Calculations on an O atom (bonded to 4 In; 3.72 Å from the defect) at an O vacancy (charge 0; the missing O was bonded to 3 In and 1 Zn; nearest metals In at 2.0 Å, In at 2.2 Å, In at 2.5 Å, Zn at 3.3 Å and In at 3.5 Å) in amorphous In-Zn-O with In:Zn = 5:1 with LAK on r²SCAN geometries (remark: such values missed their lab check; a learned potential made the glass; it may ionize in a larger cell) yield a C_Q(¹⁷O) of -2.18 MHz. Calculations on an O atom (bonded to 4 Ga; 2.93 Å from the defect) at an O vacancy (charge 0; the missing O was bonded to 3 Ga; nearest metals Ga at 1.2 Å, Ga at 1.7 Å, Ga at 2.6 Å, Ga at 3.1 Å and Ga at 3.1 Å) in amorphous Ga-Zn-O with Ga:Zn = 5:1 with LAK on r²SCAN geometries (remark: such values missed their lab check; a learned potential made the glass; includes a lasting rearrangement of the glass) yield a C_Q(¹⁷O) of 2.37 MHz. With HSE06 on r²SCAN geometries, we obtain for an O atom (bonded to 1 In, 1 Ga and 1 Zn at 1.82 to 2.12 Å) (the higher in coupling of 2 such) in amorphous mixed oxide of indium, gallium and zinc in the atomic proportions 1:3:6 (defect-free, quenched sample 8) (remark: such values missed their lab check; a learned potential made the glass) a C_Q(¹⁷O) of 4.11 MHz. Calculations on an O atom (bonded to 1 In and 2 Ga; to 2 In and 2 Ga without the defect; 3.57 Å from the defect) at an O vacancy holding one H (charge -1; as H on metal; the missing O was bonded to 1 In and 2 Ga; nearest metals In at 1.8 Å, Ga at 1.8 Å, Ga at 2.4 Å, Ga at 3.2 Å and Ga at 3.3 Å) in amorphous mixed oxide of indium, gallium and zinc in the atomic proportions 1:4:1 with DFT-r2SCAN (remark: such values missed their lab check; a learned potential made the glass; metals trap two of the electrons, and in HSE06 such forms are almost never as stable as charge +1) yield a C_Q(¹⁷O) of 3.22 MHz and an electric-field-gradient (EFG) asymmetry η of 0.46. Calculations on an O atom (bonded to 3 Ga at 1.82 to 2.00 Å) in amorphous Ga-Zn-O with Ga:Zn = 2:1 (defect-free, quenched sample 8) with DFT-r2SCAN (remark: such values missed their lab check; a learned potential made the glass; the sign means little, as η is near 1) yield a C_Q(¹⁷O) of 4.73 MHz and an electric-field-gradient (EFG) asymmetry η of 0.97. With HSE06 on r²SCAN geometries, we obtain for an O atom (bonded to 2 Ga and 1 Zn; 2.99 Å from the defect) at an O vacancy holding one H (charge +1; as H on metal; the missing O was bonded to 1 Ga and 3 Zn; nearest metals Ga at 1.8 Å, Zn at 2.3 Å, Zn at 2.4 Å, Zn at 2.5 Å and Zn at 3.6 Å) in amorphous Ga-Zn oxide (Ga:Zn = 1:2) (remark: such values missed their lab check; a learned potential made the glass) a C_Q(¹⁷O) of 6.08 MHz. Calculations on an O atom (bonded to 2 In and 1 Ga; 3.87 Å from the defect) at an O vacancy (charge 0; the missing O was bonded to 4 In; nearest metals In at 1.7 Å, In at 1.9 Å, In at 2.3 Å, In at 2.4 Å and Ga at 3.5 Å) in amorphous In-Ga-O with In:Ga = 2:1 with DFT-r2SCAN (remark: such values missed their lab check; a learned potential made the glass; it may ionize in a larger cell) yield a C_Q(¹⁷O) of 5.56 MHz and an electric-field-gradient (EFG) asymmetry η of 0.46. Calculations on an O atom (bonded to 2 In, 1 Ga and 1 Zn; 2.60 Å from the defect) at an O vacancy with one H 2.3 Å away (charge -1; as H on metal; the missing O was bonded to 2 In and 1 Zn; the metals nearest to the vacant site are In at 1.6 Å, In at 1.8 Å, Zn at 2.3 Å, Zn at 2.8 Å and Zn at 3.3 Å) in amorphous mixed oxide of indium, gallium and zinc in the atomic proportions 2:1:2 with LAK on r²SCAN geometries (remark: such values missed their lab check; a learned potential made the glass; metals trap two of the electrons, and in HSE06 such forms are almost never as stable as charge +1) yield a C_Q(¹⁷O) of -2.82 MHz. With DFT-r2SCAN, we obtain for an O atom (bonded to 1 Ga and 3 Zn at 1.87 to 2.03 Å) in amorphous Ga-Zn-O with Ga:Zn = 1:1 (defect-free, quenched sample 5) (remark: such values missed their lab check; a learned potential made the glass) a C_Q(¹⁷O) of -1.15 MHz and an electric-field-gradient (EFG) asymmetry η of 0.89. Calculations on an O atom (bonded to 1 In and 2 Ga at 1.83 to 2.12 Å) (the lower in coupling of 2 such) in amorphous In-Ga-O with In:Ga = 1:5 (defect-free, quenched sample 7) with DFT-r2SCAN (remark: such values missed their lab check; a learned potential made the glass) yield a C_Q(¹⁷O) of 5.17 MHz and an electric-field-gradient (EFG) asymmetry η of 0.41. With HSE06 on r²SCAN geometries, we obtain for an O atom (bonded to 4 In; 3.58 Å from the defect) at an O vacancy (charge 0; the missing O was bonded to 4 In; nearest metals In at 1.8 Å, In at 1.9 Å, In at 2.2 Å, In at 2.9 Å and In at 3.5 Å) in amorphous In2O3 (remark: such values missed their lab check; a learned potential made the glass; it may ionize in a larger cell) a C_Q(¹⁷O) of 5.46 MHz. With DFT-r2SCAN, we obtain for an O atom (bonded to 2 In and 1 Zn; 3.08 Å from the defect) at an O vacancy (charge +2; the missing O was bonded to 1 In, 1 Ga and 1 Zn; nearest metals Ga at 2.2 Å, In at 2.5 Å, Zn at 2.6 Å, In at 3.1 Å and Ga at 3.5 Å) in amorphous mixed oxide of indium, gallium and zinc in the atomic proportions 3:2:1 (remark: such values missed their lab check; a learned potential made the glass) a C_Q(¹⁷O) of 3.82 MHz and an electric-field-gradient (EFG) asymmetry η of 0.88. With DFT-r2SCAN, we obtain for an O atom (bonded to 1 In, 1 Ga and 1 Zn; 2.90 Å from the defect) at interstitial H (charge -1; as H on metal; nearest metals Ga at 1.6 Å, Zn at 2.6 Å, Ga at 2.8 Å, Zn at 2.9 Å and In at 3.0 Å) in amorphous In-Ga-Zn oxide (In:Ga:Zn = 1:2:1) (remark: such values missed their lab check; a learned potential made the glass; usually not the lowest form at this charge; includes a lasting rearrangement of the glass) a C_Q(¹⁷O) of 3.18 MHz and an electric-field-gradient (EFG) asymmetry η of 0.74. Calculations on an O atom (bonded to 2 In and 1 Zn; 2.68 Å from the defect) at an O vacancy (charge 0; the missing O was bonded to 2 In and 1 Ga; nearest metals In at 1.5 Å, Ga at 1.7 Å, Zn at 2.5 Å, In at 2.7 Å and Ga at 3.0 Å) in low-density a-InGaZnO4 (ρ = 4.75 g/cm³) with HSE06 on r²SCAN geometries (remark: such values missed their lab check; a learned potential made the glass; includes a lasting rearrangement of the glass) yield a C_Q(¹⁷O) of 4.80 MHz. With LAK on r²SCAN geometries, we obtain for an O atom (bonded to 1 In and 3 Zn; to 1 In and 2 Zn without the defect; 2.95 Å from the defect) at an O vacancy holding two H (charge 0; as two H on metals; the missing O was bonded to 4 Zn; nearest metals Zn at 1.9 Å, Zn at 1.9 Å, Zn at 2.3 Å, Zn at 2.4 Å and Zn at 3.1 Å) in amorphous In-Zn-O with In:Zn = 1:5 (remark: such values missed their lab check; a learned potential made the glass) a C_Q(¹⁷O) of 3.70 MHz. With DFT-r2SCAN, we obtain for an O atom (bonded to 4 In; 3.80 Å from the defect) at an O vacancy holding two H (charge 0; as two H on metals; the missing O was bonded to 3 In and 1 Zn; nearest metals In at 2.0 Å, Zn at 2.3 Å, In at 2.5 Å, In at 2.5 Å and Zn at 2.6 Å) in amorphous mixed oxide of indium, gallium and zinc in the atomic proportions 2:1:3 (remark: such values missed their lab check; a learned potential made the glass) a C_Q(¹⁷O) of -2.59 MHz and an electric-field-gradient (EFG) asymmetry η of 0.43.